Formula & Symmetry & System & Theory & Remark & Result & experimental value \\
\hline
In$_2$Ga$_4$P$_3$As$_3$ & P3m1 & - & LAK & - & hole mass (harmonic mean over directions) 0.226 m_e & - \\
anticotunnite sodium monosulfide & - & - & DFT (PBEsol) & doubtful: it includes the strain energy of another functional's geometry & formation energy -1.04 eV per atom & Na2S (Fm-3m): formation enthalpy -364.8 kJ/mol (298 K) \\
RuPt$_5$GeSi$_5$ & Pm & - & PET-OMat-S (machine-learned potential) & - & lowest optical phonon at the zone centre (negative if imaginary) 51.02 cm⁻¹ & - \\
MnFeCo$_3$Ni$_3$ & R-3m & (0001) in-plane biaxial strain of +1.5% & DFT (PBEsol) & doubtful & energy relative to the unstrained cell 6.461 meV/atom & - \\